| crystal | system | functional | remark | orientationally averaged static dielectric constant | out-of-plane static relative permittivity | total (electronic + ionic) dielectric constant along a | b-axis static k value | static εr along c |
|---|---|---|---|---|---|---|---|---|
| periodic stack of TiO2 and SiO2 (001) layers sharing one rutile lattice | period of 7 + 1 cation planes, zero-stress cell, C2/m symmetry, axes of the ideal rutile cell with a ≤ b, single domain, constant strain, T = 0 K | r2SCAN+rVV10 with PBEsol's Born charges and ε∞ | this method missed its lab check; undoped rutile TiO2 comes out much too soft | 113 | 130 | 104 | 104 | 130 |